Calculated properties

1. tetragonal CuKO (I4/mmm): an optimally tuned hybrid (PBE-based) tuned fraction of short-range exact exchange 25.4 %, Wannier spread Ω of the orbital used for tuning 1.87 Å²
2. rhombohedral LuOCl (R-3m): an optimally tuned hybrid (PBE-based) tuned fraction of short-range exact exchange 44.1 %, Wannier spread Ω of the orbital used for tuning 1.45 Å²
3. Zn2SnGeN4 (I-42m): an optimally tuned hybrid (PBE-based) tuned fraction of short-range exact exchange 19.8 %, Wannier spread Ω of the orbital used for tuning 1.55 Å²
4. monoclinic Au$_{2}$Ba$_{3}$O$_{6}$ (C2/m): an optimally tuned hybrid (PBE-based) tuned fraction of short-range exact exchange 21.6 %, Wannier spread Ω of the orbital used for tuning 1.36 Å²